Relaxed structures from a DFT study of SiH3SiH2SiH2 adsorbed on Si-terminated tetragonal MoSi2(112) precovered with 4.0 PF3 per nm²

They can include metastable forms and reference structures, such as a clean host or a free molecule. Learned potentials proposed many of the starting structures, and made any amorphous part.

A slab (F15H7Mo24P5Si63), relaxed in rev-vdW-DF2 with the first 48 atoms held:
114
Lattice="12.8556 0 0 -3.222 9.6417 0 0 0 30" pbc="T T F"
Si 3.178 3.18 6
Si 9.606 3.18 6
Si -0.039 6.394 6
Si 6.389 6.394 6
Si 3.172 9.608 6
Si 9.6 9.608 6
Si 5.609 2.397 6.673
Si 12.036 2.397 6.673
Si 2.392 5.611 6.673
Si 8.82 5.611 6.673
Si -0.825 8.825 6.673
Si 5.603 8.825 6.673
Mo 1.581 1.583 7.321
Mo 8.009 1.583 7.321
Mo 4.793 4.797 7.321
Mo 11.22 4.797 7.321
Mo 1.576 8.011 7.321
Mo 8.004 8.011 7.321
Si 3.982 0.769 7.968
Si 10.41 0.769 7.968
Si 0.765 3.983 7.968
Si 7.193 3.983 7.968
Si 3.977 7.197 7.968
Si 10.404 7.197 7.968
Si 3.196 3.199 8.641
Si 9.624 3.199 8.641
Si -0.02 6.413 8.641
Si 6.407 6.413 8.641
Si 3.191 9.627 8.641
Si 9.619 9.627 8.641
Mo 5.597 2.385 9.289
Mo 12.024 2.385 9.289
Mo 2.38 5.599 9.289
Mo 8.808 5.599 9.289
Mo -0.836 8.813 9.289
Mo 5.591 8.813 9.289
Si 1.57 1.571 9.937
Si 7.997 1.571 9.937
Si 4.781 4.785 9.937
Si 11.209 4.785 9.937
Si 1.564 7.999 9.937
Si 7.992 7.999 9.937
Si 4 0.787 10.609
Si 10.428 0.787 10.609
Si 0.784 4.001 10.609
Si 7.212 4.001 10.609
Si 3.995 7.215 10.609
Si 10.423 7.215 10.609
Mo 9.624 3.152 11.275
Mo 0.003 6.369 11.305
Mo 3.194 9.584 11.298
Mo 12.803 0.011 11.363
Mo 3.164 3.212 11.356
Mo 6.372 6.435 11.373
Si 11.962 2.479 11.789
Si 2.34 5.662 11.787
Si -0.816 8.784 11.843
Si 5.542 8.896 11.784
Si 5.631 2.354 11.902
Si 8.846 5.544 11.977
Si 1.728 1.508 12.542
Si 8.172 7.923 12.532
Si 4.937 4.722 12.558
Si 8.024 1.559 12.717
Si 1.612 7.983 12.681
Si 11.202 4.769 12.777
Mo 4.04 0.737 13.134
Mo 7.244 3.93 13.123
Mo -2.358 7.182 13.129
Mo 10.426 0.822 13.325
Mo 0.809 4.01 13.342
Mo 4.01 7.243 13.341
Si 9.558 3.198 13.85
Si -0.064 6.346 13.871
Si 3.144 9.607 13.854
Si -0.21 1.837 13.962
Si 3.227 2.848 14.027
Si 2.998 5.102 13.998
Si 6.241 8.264 13.956
Si 6.431 6.006 14.112
Si 9.592 9.223 14.109
Si -0.472 8.625 14.373
Si 6.037 2.199 14.585
Si 9.3 5.436 14.713
P 10.18 0.929 15.654
P 0.601 4.055 15.684
P 3.794 7.354 15.676
F 8.78 1.298 16.301
F 2.397 7.708 16.341
F -0.784 4.38 16.375
F 11.042 1.934 16.534
F 4.651 8.376 16.539
F 0.966 2.78 16.569
F 1.461 5.074 16.56
F 4.116 6.097 16.595
F 7.262 9.307 16.57
P -0.888 8.313 16.737
Si 5.346 2.276 16.853
H 4.258 1.254 16.986
H 4.679 3.611 16.999
F 7.001 5.319 17.307
F -1.423 6.953 17.303
F -1.964 9.303 17.307
F 8.578 7.099 17.662
F 0.263 8.582 17.765
P 8.48 5.52 17.902
H 8.053 2.773 18.517
Si 6.802 1.967 18.67
H 7.182 0.524 18.771
F 8.025 5.617 19.441
H 5.251 4.111 20.41
Si 5.621 2.674 20.569
H 4.369 1.868 20.694
H 6.426 2.508 21.815

A slab (F15H7Mo24P5Si63), relaxed in rev-vdW-DF2 with the first 48 atoms held:
114
Lattice="12.8556 0 0 -3.222 9.6417 0 0 0 30" pbc="T T F"
Si 3.178 3.18 6
Si 9.606 3.18 6
Si -0.039 6.394 6
Si 6.389 6.394 6
Si 3.172 9.608 6
Si 9.6 9.608 6
Si 5.609 2.397 6.673
Si 12.036 2.397 6.673
Si 2.392 5.611 6.673
Si 8.82 5.611 6.673
Si -0.825 8.825 6.673
Si 5.603 8.825 6.673
Mo 1.581 1.583 7.321
Mo 8.009 1.583 7.321
Mo 4.793 4.797 7.321
Mo 11.22 4.797 7.321
Mo 1.576 8.011 7.321
Mo 8.004 8.011 7.321
Si 3.982 0.769 7.968
Si 10.41 0.769 7.968
Si 0.765 3.983 7.968
Si 7.193 3.983 7.968
Si 3.977 7.197 7.968
Si 10.404 7.197 7.968
Si 3.196 3.199 8.641
Si 9.624 3.199 8.641
Si -0.02 6.413 8.641
Si 6.407 6.413 8.641
Si 3.191 9.627 8.641
Si 9.619 9.627 8.641
Mo 5.597 2.385 9.289
Mo 12.024 2.385 9.289
Mo 2.38 5.599 9.289
Mo 8.808 5.599 9.289
Mo -0.836 8.813 9.289
Mo 5.591 8.813 9.289
Si 1.57 1.571 9.937
Si 7.997 1.571 9.937
Si 4.781 4.785 9.937
Si 11.209 4.785 9.937
Si 1.564 7.999 9.937
Si 7.992 7.999 9.937
Si 4 0.787 10.609
Si 10.428 0.787 10.609
Si 0.784 4.001 10.609
Si 7.212 4.001 10.609
Si 3.995 7.215 10.609
Si 10.423 7.215 10.609
Mo 3.169 3.192 11.309
Mo 9.613 3.156 11.277
Mo -0.006 6.372 11.31
Mo 6.403 6.409 11.277
Mo 3.193 9.617 11.283
Mo 12.804 0.012 11.379
Si 5.612 2.398 11.837
Si 11.955 2.486 11.785
Si 2.375 5.629 11.844
Si -0.826 8.791 11.839
Si 8.834 5.584 11.901
Si 5.599 8.814 11.898
Si 1.747 1.53 12.563
Si 4.876 4.778 12.613
Si 8.03 1.562 12.66
Si 1.62 7.992 12.655
Si 7.998 7.963 12.663
Si 11.209 4.764 12.807
Mo 7.224 3.999 13.149
Mo -2.394 7.188 13.149
Mo 4.022 7.228 13.114
Mo 4.046 0.772 13.163
Mo 0.848 4.046 13.348
Mo 10.386 0.789 13.385
Si 9.58 3.213 13.835
Si -0.201 1.858 13.937
Si 3.287 3.038 13.91
Si 6.446 6.332 13.872
Si -0.071 6.379 13.869
Si 3.18 9.498 13.883
Si 9.535 9.232 14.116
Si 3.009 5.366 14.239
Si 6.003 2.158 14.337
Si -0.517 8.665 14.36
Si 8.998 5.531 14.495
Si 5.691 8.515 14.571
P 10.308 1.081 15.706
P 0.685 4.13 15.697
F 11.123 2.241 16.434
F -0.657 4.542 16.425
F 8.942 1.399 16.465
F 1.022 2.851 16.585
F 1.609 5.123 16.561
P 5.422 2.195 16.711
H 4.512 6.631 16.729
P -0.671 8.245 16.676
H 3.434 8.774 16.691
F 7.631 9.601 16.705
Si 4.788 8.108 16.773
F 4.668 3.522 17.076
F 7.044 5.15 17.202
F -1.427 7.03 17.315
F 0.722 8.075 17.373
F 4.495 1.169 17.469
P 8.607 5.336 17.518
F 8.625 6.934 17.487
F -1.271 9.411 17.537
F 6.604 2.267 17.742
Si 5.544 8.608 18.942
H 9.071 0.419 19.117
F 8.467 5.202 19.114
H 6.741 7.806 19.329
H 2.547 8.932 19.919
H 3.282 6.627 19.991
Si 3.692 8.037 20.27
H 3.974 8.174 21.73

A slab (F15H7Mo24P5Si63), relaxed in rev-vdW-DF2 with the first 48 atoms held:
114
Lattice="12.8556 0 0 -3.222 9.6417 0 0 0 30" pbc="T T F"
Si 3.178 3.18 6
Si 9.606 3.18 6
Si -0.039 6.394 6
Si 6.389 6.394 6
Si 3.172 9.608 6
Si 9.6 9.608 6
Si 5.609 2.397 6.673
Si 12.036 2.397 6.673
Si 2.392 5.611 6.673
Si 8.82 5.611 6.673
Si -0.825 8.825 6.673
Si 5.603 8.825 6.673
Mo 1.581 1.583 7.321
Mo 8.009 1.583 7.321
Mo 4.793 4.797 7.321
Mo 11.22 4.797 7.321
Mo 1.576 8.011 7.321
Mo 8.004 8.011 7.321
Si 3.982 0.769 7.968
Si 10.41 0.769 7.968
Si 0.765 3.983 7.968
Si 7.193 3.983 7.968
Si 3.977 7.197 7.968
Si 10.404 7.197 7.968
Si 3.196 3.199 8.641
Si 9.624 3.199 8.641
Si -0.02 6.413 8.641
Si 6.407 6.413 8.641
Si 3.191 9.627 8.641
Si 9.619 9.627 8.641
Mo 5.597 2.385 9.289
Mo 12.024 2.385 9.289
Mo 2.38 5.599 9.289
Mo 8.808 5.599 9.289
Mo -0.836 8.813 9.289
Mo 5.591 8.813 9.289
Si 1.57 1.571 9.937
Si 7.997 1.571 9.937
Si 4.781 4.785 9.937
Si 11.209 4.785 9.937
Si 1.564 7.999 9.937
Si 7.992 7.999 9.937
Si 4 0.787 10.609
Si 10.428 0.787 10.609
Si 0.784 4.001 10.609
Si 7.212 4.001 10.609
Si 3.995 7.215 10.609
Si 10.423 7.215 10.609
Mo 12.828 0.006 11.341
Mo 9.623 3.174 11.304
Mo -0.023 6.361 11.29
Mo 3.199 9.58 11.284
Mo 3.173 3.217 11.352
Mo 6.381 6.444 11.374
Si 11.969 2.452 11.839
Si 8.815 5.613 11.849
Si 2.319 5.653 11.789
Si 5.549 8.907 11.776
Si 5.636 2.353 11.9
Si -0.819 8.777 11.919
Si 1.756 1.501 12.505
Si 4.928 4.722 12.549
Si 8.215 8.025 12.647
Si 7.997 1.563 12.732
Si 11.257 4.77 12.7
Si 1.59 7.975 12.692
Mo 4.07 0.737 13.109
Mo 7.248 3.961 13.15
Mo -2.372 7.164 13.178
Mo 10.381 0.824 13.287
Mo 0.778 3.953 13.325
Mo 3.996 7.231 13.335
Si 3.136 9.597 13.839
Si -0.115 1.389 13.894
Si 9.557 3.13 13.873
Si -0.017 6.375 13.863
Si 2.962 5.068 13.984
Si 6.387 6.046 14.047
Si 6.21 8.293 13.956
Si 3.209 2.814 14.057
Si 9.178 5.393 14.363
Si -0.401 8.671 14.488
Si 6.019 2.202 14.592
Si -2.875 8.87 14.892
P 10.239 0.879 15.623
P 0.452 3.999 15.648
P 3.748 7.329 15.668
F 8.858 1.237 16.313
F -0.943 4.368 16.309
F 2.339 7.586 16.337
F 11.112 1.847 16.529
F 1.3 5.033 16.518
F 4.556 8.381 16.545
F 7.307 9.22 16.514
F 0.786 2.748 16.573
F 4.152 6.073 16.564
P 8.729 5.255 16.683
P -1.727 8.809 16.84
H 4.873 0.438 16.872
Si 5.624 1.731 16.895
F 7.61 6.225 17.201
F 8.244 3.909 17.319
F 2.247 0.452 17.362
F -0.83 7.618 17.378
H 6.9 1.489 17.633
H 3.151 3.656 17.615
F 9.87 5.64 17.681
F -2.762 8.746 18.056
Si 4.448 3.252 18.228
H 5.289 4.473 18.436
H 3.281 0.951 20.094
Si 4.079 2.196 20.292
H 5.393 1.831 20.902
H 3.347 3.095 21.233

A slab (F15H7Mo24P5Si63), relaxed in rev-vdW-DF2 with the first 48 atoms held:
114
Lattice="12.8556 0 0 -3.222 9.6417 0 0 0 30" pbc="T T F"
Si 3.178 3.18 6
Si 9.606 3.18 6
Si -0.039 6.394 6
Si 6.389 6.394 6
Si 3.172 9.608 6
Si 9.6 9.608 6
Si 5.609 2.397 6.673
Si 12.036 2.397 6.673
Si 2.392 5.611 6.673
Si 8.82 5.611 6.673
Si -0.825 8.825 6.673
Si 5.603 8.825 6.673
Mo 1.581 1.583 7.321
Mo 8.009 1.583 7.321
Mo 4.793 4.797 7.321
Mo 11.22 4.797 7.321
Mo 1.576 8.011 7.321
Mo 8.004 8.011 7.321
Si 3.982 0.769 7.968
Si 10.41 0.769 7.968
Si 0.765 3.983 7.968
Si 7.193 3.983 7.968
Si 3.977 7.197 7.968
Si 10.404 7.197 7.968
Si 3.196 3.199 8.641
Si 9.624 3.199 8.641
Si -0.02 6.413 8.641
Si 6.407 6.413 8.641
Si 3.191 9.627 8.641
Si 9.619 9.627 8.641
Mo 5.597 2.385 9.289
Mo 12.024 2.385 9.289
Mo 2.38 5.599 9.289
Mo 8.808 5.599 9.289
Mo -0.836 8.813 9.289
Mo 5.591 8.813 9.289
Si 1.57 1.571 9.937
Si 7.997 1.571 9.937
Si 4.781 4.785 9.937
Si 11.209 4.785 9.937
Si 1.564 7.999 9.937
Si 7.992 7.999 9.937
Si 4 0.787 10.609
Si 10.428 0.787 10.609
Si 0.784 4.001 10.609
Si 7.212 4.001 10.609
Si 3.995 7.215 10.609
Si 10.423 7.215 10.609
Mo 3.166 3.189 11.305
Mo 9.631 3.165 11.302
Mo -0.013 6.372 11.311
Mo 6.398 6.416 11.285
Mo 3.187 9.614 11.257
Mo 12.807 0.004 11.377
Si 11.966 2.454 11.79
Si 2.377 5.632 11.842
Si 8.816 5.599 11.825
Si -0.816 8.803 11.842
Si 5.621 2.376 11.917
Si 5.592 8.826 11.901
Si 1.747 1.538 12.565
Si 4.882 4.773 12.619
Si 1.63 8.001 12.649
Si 7.984 1.562 12.736
Si 11.238 4.764 12.711
Si 7.975 7.963 12.676
Mo 7.235 4.006 13.147
Mo 4.009 7.233 13.103
Mo 4.046 0.767 13.159
Mo 10.446 7.18 13.151
Mo 10.412 0.773 13.397
Mo 0.848 4.066 13.351
Si 3.311 3.035 13.909
Si 9.566 3.158 13.868
Si 6.429 6.346 13.898
Si -0.09 6.38 13.858
Si 3.2 9.548 13.857
Si -0.19 1.897 13.968
Si 9.558 9.265 14.042
Si 3.032 5.364 14.242
Si 9.055 5.473 14.341
Si -0.484 8.647 14.367
Si 5.972 2.215 14.527
Si 5.59 8.544 14.596
P 10.409 0.961 15.74
P 0.661 4.222 15.682
F -0.729 4.516 16.383
H 4.226 5.051 16.393
F 9.121 1.428 16.548
F 11.383 2.009 16.46
F 1.447 5.349 16.521
F 1.119 3.025 16.624
P 8.736 5.129 16.683
P -0.866 8.347 16.656
H 3.299 8.736 16.712
F 7.64 9.405 16.696
Si 4.706 8.21 16.814
F 7.637 4.097 17.085
F -1.862 7.316 17.312
F 1.879 0.013 17.383
F 8.215 6.424 17.399
Si 4.562 5.98 17.533
F 0.414 8.02 17.499
P 5.116 1.356 17.644
F 9.854 4.712 17.696
F 4.381 2.762 17.848
H 5.35 8.936 17.955
H 5.882 5.562 18.083
F 6.559 1.787 18.164
F 4.624 0.697 19.021
H 1.958 6.835 19.215
H 2.364 4.438 19.288
Si 3.011 5.783 19.296
H 3.759 5.958 20.577

A slab (F15Mo24P5Si60), relaxed in rev-vdW-DF2 with the first 48 atoms held:
104
Lattice="12.8556 0 0 -3.222 9.6417 0 0 0 30" pbc="T T F"
Si 3.178 3.18 6
Si 9.606 3.18 6
Si -0.039 6.394 6
Si 6.389 6.394 6
Si 3.172 9.608 6
Si 9.6 9.608 6
Si 5.609 2.397 6.673
Si 12.036 2.397 6.673
Si 2.392 5.611 6.673
Si 8.82 5.611 6.673
Si -0.825 8.825 6.673
Si 5.603 8.825 6.673
Mo 1.581 1.583 7.321
Mo 8.009 1.583 7.321
Mo 4.793 4.797 7.321
Mo 11.22 4.797 7.321
Mo 1.576 8.011 7.321
Mo 8.004 8.011 7.321
Si 3.982 0.769 7.968
Si 10.41 0.769 7.968
Si 0.765 3.983 7.968
Si 7.193 3.983 7.968
Si 3.977 7.197 7.968
Si 10.404 7.197 7.968
Si 3.196 3.199 8.641
Si 9.624 3.199 8.641
Si -0.02 6.413 8.641
Si 6.407 6.413 8.641
Si 3.191 9.627 8.641
Si 9.619 9.627 8.641
Mo 5.597 2.385 9.289
Mo 12.024 2.385 9.289
Mo 2.38 5.599 9.289
Mo 8.808 5.599 9.289
Mo -0.836 8.813 9.289
Mo 5.591 8.813 9.289
Si 1.57 1.571 9.937
Si 7.997 1.571 9.937
Si 4.781 4.785 9.937
Si 11.209 4.785 9.937
Si 1.564 7.999 9.937
Si 7.992 7.999 9.937
Si 4 0.787 10.609
Si 10.428 0.787 10.609
Si 0.784 4.001 10.609
Si 7.212 4.001 10.609
Si 3.995 7.215 10.609
Si 10.423 7.215 10.609
Mo 12.828 0.008 11.339
Mo 9.631 3.175 11.294
Mo -0.024 6.359 11.286
Mo 3.188 9.578 11.263
Mo 3.173 3.215 11.353
Mo 6.38 6.452 11.372
Si 11.97 2.448 11.842
Si 8.813 5.612 11.844
Si 2.319 5.658 11.785
Si 5.537 8.921 11.778
Si -0.816 8.781 11.91
Si 5.64 2.342 11.953
Si 1.755 1.5 12.508
Si 4.944 4.722 12.543
Si 8.22 8.025 12.646
Si 11.26 4.768 12.703
Si 1.593 7.97 12.697
Si 7.974 1.558 12.768
Mo 4.066 0.724 13.114
Mo 7.272 3.974 13.125
Mo -2.365 7.172 13.18
Mo 10.376 0.821 13.286
Mo 0.78 3.941 13.322
Mo 3.989 7.234 13.332
Si 3.142 9.608 13.84
Si -0.128 1.386 13.898
Si 9.567 3.138 13.853
Si -0.006 6.355 13.858
Si 6.211 8.28 13.942
Si 2.977 5.051 13.961
Si 3.197 2.795 14.084
Si 6.382 6.03 14.076
Si 9.181 5.402 14.353
Si -0.403 8.646 14.464
Si 6.049 2.217 14.64
Si -2.896 8.879 14.897
P 10.156 0.917 15.623
P 0.499 3.953 15.657
P 3.737 7.31 15.673
F 8.747 1.234 16.283
F -0.861 4.398 16.339
F 2.33 7.606 16.334
F 10.978 1.937 16.524
F 1.428 4.911 16.53
F 7.261 9.286 16.538
F 0.762 2.666 16.555
F 4.102 6.037 16.563
F 4.566 8.336 16.557
P 8.69 5.252 16.681
P -1.643 8.845 16.804
F 7.659 6.306 17.213
F 2.492 0.393 17.3
F 8.094 3.94 17.286
F -0.888 7.553 17.324
F 9.86 5.523 17.682
F -2.644 8.925 18.046
